Task: estimate the r2SCAN result for Ba3BiN in P63/mmc (temperature: 600, carriers: holes, doping: 19).
Answer: mobility of holes at 600 K by AMSET along the second-best axis 31 cm²/(V s), share of polar phonons in the pure crystal's scattering of holes at 600 K 99 %, rate at which polar phonons scatter holes in the pure crystal at 600 K 181.9 per ps, mobility with 10¹⁹ holes per cm³ at 600 K by AMSET 25 cm²/(V s), conductivity with 10¹⁹ holes per cm³ at 600 K by AMSET 41 S/cm and peak power factor with holes at 600 K by AMSET along the best axis 5.5 μW/(cm K²)

Q: What does r2SCAN give for Cu2 Ge1 Mg1 Te4 in I-42m (temperature: 600, carriers: holes, doping: 19)?
A: The mobility of holes at 600 K by AMSET along the second-best axis is 116 cm²/(V s), the share of polar phonons in the pure crystal's scattering of holes at 600 K is 85 %, the rate at which polar phonons scatter holes in the pure crystal at 600 K is 23.1 per ps, the mobility with 10¹⁹ holes per cm³ at 600 K by AMSET is 86 cm²/(V s), the conductivity with 10¹⁹ holes per cm³ at 600 K by AMSET is 171 S/cm and the peak power factor with holes at 600 K by AMSET along the best axis is 31.0 μW/(cm K²).